We ran WC on the Ag5 Sn1 (100) surface [Cmmm, #65] (4.2 Å film) and found that its surface energy σ is 1.1 J/m2. When the K1 Rh1 Se2 (11-20) surface [R-3m, #166] (5.8 Å film) is calculated with DFT-r2SCAN, the surface energy σ is 0.7 J/m2. When the (010) surface of Ti5WGe2Si2 [Cmmm] (8.7 Å film) is calculated with HISS (remark: doubtful: it includes the strain energy of another functional's geometry), the surface energy σ is 1.4 J/m2. We ran MS-PBEl on the (100) surface of MgIrZn2 [I4/mmm] (7.6 Å film) (remark: doubtful: it includes the strain energy of another functional's geometry) and found that its surface energy σ is 1.5 J/m2. We ran r2SCAN+SOC on the La2 Pd2 Pt1 (010) surface [Immm, #71] (13.3 Å film) (remark: doubtful: it includes the strain energy of another functional's geometry) and found that its surface energy σ is 1.0 J/m2. We ran DFT-r2SCAN on the Ni1 Pd1 Sn2 (11-20) surface [P-3m1, #164] (8.0 Å film) and found that its surface energy σ is 1.2 J/m2. We ran HISS on the Ba1 Ni2 Si1 (10-10) surface [R-3m, #166] (11.6 Å film) (remark: doubtful: it includes the strain energy of another functional's geometry) and found that its surface energy σ is 1.2 J/m2. When the (0001) surface of Cr3Fe [R-3m] (4.8 Å film) is calculated with MEAM (force field), the surface energy σ is 2.3 J/m2. When the In5 N2 P3 (010) surface [Cm, #8] (5.8 Å film) is calculated with DFT-PBEsol, the surface energy σ is 0.8 J/m2. When the Au1 Ba1 In2 Si1 (100) surface [I4mm, #107] (9.2 Å film) is calculated with DFT-PBEsol, the surface energy σ is 0.7 J/m2. We ran r2SCAN+SOC on the (110) surface of TiSe [Pnma] (4.5 Å film) (remark: doubtful: it includes the strain energy of another functional's geometry) and found that its surface energy σ is 1.1 J/m2. When the (010) surface of CaNbBi2O8 [Cmmm] (3.6 Å film) is calculated with r2SCAN+D3(BJ)-ATM, the surface energy σ is 1.3 J/m2.